dissociation of adsorbed Ru(CH2CHCHCH) into Ru* and CH2CHCHCH* on Ru(10-15) by optB88-vdW//rev-vdW-DF2 (remark: the same calculation in rev-vdW-DF2 missed its lab check; the top lies below the separated reactants or products) -> forward activation barrier from the adsorbed reactant 0.51 eV
CH3N(CH)CH2(ads) → CH3N(C)CH2(ads) + H(ads) on the Mo(110) surface by RPBE//rev-vdW-DF2 -> forward activation barrier from the adsorbed reactant 0.53 eV
reaction Ir(MeCp)(chd)* → Ir(chd)* + (MeCp)* on Ir(111) precovered with 5.0 O per nm², 1.61 nm² cell, chd: 1,3-cyclohexadiene by r²SCAN+rVV10//rev-vdW-DF2 (remark: the same calculation in rev-vdW-DF2 missed its lab check on clean surfaces' barriers; the barrier may be too high, as the path starts above the reactants' lowest state; DFT didn't follow the whole path) -> forward activation barrier from the adsorbed reactant 0.80 eV
CH2CCHCH(ads) → CHCHCCH(ads) + H(ads) on the Rh(111) surface by r²SCAN+rVV10//rev-vdW-DF2 (remark: the same calculation in rev-vdW-DF2 missed its lab check; the slab's lower magnetic state isn't used) -> forward activation barrier from the adsorbed reactant 0.55 eV